bond scission of adsorbed WO(C2H5)F3 that gives WO(C2H4)F3* and H* on tungsten (110) by optB88-vdW//rev-vdW-DF2 (remark: this method puts whole depositions too far uphill) → reaction energy (each species adsorbed separately) -0.69 eV
the reaction PtO(cod)* → Pt(cod)* + O* on Pt(111), cod: 1,5-cyclooctadiene by rev-vdW-DF2 (remark: this method puts whole depositions too far uphill) → reaction energy (each species adsorbed separately) -0.53 eV
CH3OH* → CH2OH* + H* on the Mo/Si-terminated (110) surface of tetragonal MoSi2 by optB88-vdW//rev-vdW-DF2 (remark: not checked against measurements) → reaction energy (each species adsorbed separately) 0.46 eV
N transfer to the surface (HCN* → CH* + N*) on the Si-terminated NbSi2(10-12) slab with a preadsorbed Cl layer of 3.9 atoms nm⁻², cell cross-section 1.53 nm^2 by r²SCAN+rVV10//rev-vdW-DF2 (remark: not checked against measurements) → reaction energy (each species adsorbed separately) -1.28 eV
CH3CH(CH3)NCHCH3* dissociating to CH3CH(CH3)NCCH3* + H* on Al/Cu-terminated θ-CuAl2(101) by r²SCAN+rVV10//rev-vdW-DF2 (remark: not checked against measurements) → reaction energy (each species adsorbed separately) -0.14 eV
a-SiO2 slab with a surface OH concentration of 4.1 per nm², reaction O-H* + MgCp2 → O-Mg(C5H5)* + CpH (first ligand exchange), slab area 1.45 nm² per cell by HSE06-D3(BJ)//r²SCAN+rVV10 with a ωB97M-V cluster correction (remark: not checked against measurements; one patch of a glass that a learned potential made; the reference surface relaxed to a lower form) → reaction energy (from the separated reactants to the separated products) -0.96 eV, reaction energy (from the separated reactants to the adsorbed products, before desorption) -1.66 eV, desorption energy of the gaseous product 0.70 eV
dissociation step BOC(CF3)(CHC(CF3)(O))(a) → hfac(a) + B(a) at the (100) face of Ir, hfac: hexafluoroacetylacetonate by optB88-vdW//rev-vdW-DF2 (remark: not checked against measurements) → reaction energy (each species adsorbed separately) -0.01 eV
NH* → H* + N* on Rh(100) by rev-vdW-DF2 (remark: not checked against measurements) → reaction energy (each species adsorbed separately) 0.20 eV
Ge(001)-2×1, otherwise covered with H, at −1.5% in-plane strain, reaction Cl* + H* → HCl(g) (recombinative desorption) at neighbouring atoms of two dimers in one row (Ge-Cl and Ge-H), periodic surface cell, 2.48 nm² by HSE06-D3(BJ)//r²SCAN+rVV10 (remark: not checked against measurements) → reaction energy (to the separated products) 2.36 eV, reaction energy (to the adsorbed products, before desorption) 2.12 eV, desorption energy of the gaseous product 0.23 eV
reaction CH3OH* → CH3O* + H* on Ru(0001) precovered with 0.6 p-cymene per nm², 1.59 nm² cell, cymene: p-cymene by rev-vdW-DF2 (remark: not checked against measurements) → reaction energy (each species adsorbed separately) -0.63 eV
the reaction Al(CH3)* → Al* + CH3* on Al/Rh-terminated RhAl(110) precovered with 15.8 Al per nm², 1.01 nm² cell by optB88-vdW//rev-vdW-DF2 (remark: this method puts whole depositions too far uphill; the surface itself rearranges) → reaction energy (each species adsorbed separately) 0.23 eV
elementary step CHN(C)CHCHN* → CHCHN* + CHNC* on CoSi2(110) with mixed Co/Si termination by r²SCAN+rVV10//rev-vdW-DF2 (remark: not checked against measurements; the surface itself rearranges) → reaction energy (each species adsorbed separately) -0.54 eV
Si(100)-(2×1):H with one H per dimer atom, etch step (*Si)2(*SiH)CH + H2O2(g) → (*Si)(*SiH)CH(OH) + *Si(OH) (H2O2 breaking the C-Si back bond; C in place of the reacting Si atom), supercell cross-section 1.18 nm² by RPBE//r²SCAN+rVV10 (remark: not checked against measurements) → reaction energy (from the separated reactants to the product) -1.86 eV
a-Si:H supercell of composition H12Si108 (hydrogen atomic fraction 10%), reaction Si-Si + H2S → Si-SH + H-Si of one molecule with one Si-Si bond, one Si–Si bond (2.39 Å) chosen for a low-lying TS, with 4 Si around the attacked atom and 4 Si around the leaving atom, whose other bonds lie at 94°, 120° and 124° to it by PBE0-D3(BJ) on r²SCAN+rVV10 geometries (remark: the same calculation in r2SCAN+rVV10 missed its lab check on reaction energies; a learned potential made the glass; some cells of the glass have a lower form) → reaction energy (from the free gas and the empty glass, negative if favourable) -0.22 eV
PSG with a cation fraction P/(P + Si) of 1/9 (model Si32P4O74), reaction P=O + HCl → P(Cl)-OH of one molecule with one P=O bond, attack on P at one representative 1.45 Å double bond whose O is attached to 1 P, with P–O distances of 1.45, 1.55, 1.55 and 1.59 Å around the attacked atom by r²SCAN on r²SCAN+rVV10 geometries (remark: the same calculation in r2SCAN+rVV10 missed its lab check on reaction energies; the glass is a bond-switching model) → reaction energy (from the free gas and the empty glass, negative if favourable) 1.23 eV
SiH4* dissociation into SiH3* and H* on the Si-terminated (112) surface of tetragonal WSi2 with 18.5 preadsorbed W atoms per nm², cell cross-section 1.24 nm^2 by rev-vdW-DF2 (remark: not checked against measurements; an adsorbed state may be short-lived; it may split as it lands; the layer is metastable) → reaction energy (each species adsorbed separately) -1.10 eV
Si42C10O64 model of amorphous silicon oxycarbide containing 9 at.% carbon and no hydrogen, reaction Si-O + HBr → Si-Br + H-O of one molecule with one Si-O bond, one representative site, d(Si–O) = 1.63 Å, ∠Si–O–Si = 134°, attacked Si bound to 4 O, leaving O to 2 Si by rev-vdW-DF2 on r²SCAN+rVV10 geometries (remark: the same calculation in r2SCAN+rVV10 missed its lab check on reaction energies; the glass is a bond-switching model; the attacked bond doesn't fully break) → reaction energy (from the free gas and the empty glass, negative if favourable) 1.31 eV
SiH3Cl(ads) → SiH3(ads) + Cl(ads) on Si-terminated Mo3Si(110), N(CH3)2-precovered at 3.7 nm⁻², cell cross-section 1.35 nm^2 by rev-vdW-DF2 (remark: not checked against measurements; an adsorbed state may be short-lived; the layer rearranges into a higher form than its reference, and a lower one may exist; the search may have missed a lower arrangement of the layer) → reaction energy (each species adsorbed separately) 0.26 eV
hydroxylated α-Al2O3(0001) surface with 5.1 nm⁻² terminal and 5.1 nm⁻² bridging OH, reaction O-H* + ZrCl4 → O-ZrCl3* + HCl (first ligand exchange), slab area 1.37 nm² per cell by HSE06-D3(BJ)//r²SCAN+rVV10 (remark: not checked against measurements) → reaction energy (from the separated reactants to the separated products) -0.73 eV, reaction energy (from the separated reactants to the adsorbed products, before desorption) -1.10 eV, desorption energy of the gaseous product 0.37 eV